Calculated properties

Task: estimate the HSE06-D3(BJ)//r2SCAN+rVV10 result for the reaction O-Si(SiCl3)Cl2* + H2O → O-SiCl2(OH)* + SiHCl3 (co-reactant's ligand exchange; following O-H* + Si2Cl6 → O-Si(SiCl3)Cl2* + HCl; the grafted Si is bonded to one O of the surface; SiCl3 = trichlorosilyl) on SiO₂(101) (α-cristobalite, 4.9 single silanols/nm²) (slab area 1.63 nm² per cell).
Answer: calculated thin-slab band gap with surface states for the starting surface 6.80 eV, highest occupied level of the slab relative to the vacuum level before the reaction -8.32 eV and position of the initial slab's lowest empty electronic state relative to E_vac -1.52 eV

Q: What does HSE06-D3(BJ)//r2SCAN+rVV10 give for the etch step (*Si)(*SiH)2SiH + F2(g) → (*Si)(*SiH)2SiF + HF(g) (F2 replacing H) on H-terminated Si(110) (one H per surface Si atom) (supercell cross-section 1.25 nm²) (remark: its k-points omit Γ, so the gap may be too wide)?
A: The calculated electronic band gap of the thin slab prior to the step, with surface states included is 2.51 eV, the highest occupied level of the slab relative to the vacuum level before reaction is -5.54 eV, the lowest unoccupied orbital energy of the initial slab on the absolute vacuum scale is -3.03 eV, the calculated HOMO–LUMO gap of the thin slab after the step (including surface states, any gaseous product removed) is 2.51 eV, the highest occupied energy level of the slab relative to vacuum after the reaction step and removal of any gaseous product is -5.69 eV and the lowest unoccupied orbital energy ε_LUMO of the slab relative to E_vac (post-step, any volatile product removed) is -3.18 eV.